DFT results

formula & symmetry & functional & remark & heat of formation [eV/atom] & lab value \\
\hline
Cd6S2Se3Te & Cm & LDA & - & -0.53 & - \\
BeNa$_2$F$_4$ & I$\bar{4}$2m, No. 121 & r2SCAN+D3(BJ) & doubtful: it includes the strain energy of another functional's geometry & -3.14 & - \\
C15 PuPt$_2$ & - & GGA-PBEsol & - & -0.93 & formation enthalpy = -190 kJ/mol (298 K, Knudsen effusion mass spectrometry) \\
Ag$_4$IrPtNi$_2$Al$_8$ & Fmm2, No. 42 & GGA-PBEsol & - & -0.43 & - \\